Computed values

crystal & case & theory & remark & min. harmonic freq. in the band [cm⁻¹] & highest harmonic frequency in the band [cm⁻¹] & harmonic wavenumber for polarization perpendicular to the surface [cm⁻¹] & harmonic vibrational wavenumber for polarisation in the surface plane [cm⁻¹] \\
\hline
α-cristobalite SiO2(101) with 4.9 single silanols per nm² & band of the antisymmetric C-H stretch of CH3 bonded to N (the lower in wavenumber of 2 such; 6 modes per cell) at the reacting site after the step O-Mo(NMe2)3* → O-MoH(NMe2)2* + MeN=CH2 (earlier: Mo(NMe2)4 binds at O-H and loses NMe2 as HNMe2), 1.6 nm² cell & r²SCAN+rVV10 & such values missed their lab check in r2SCAN+rVV10; the product may have lower forms & 3021 & 3084 & 3038 & 3062 \\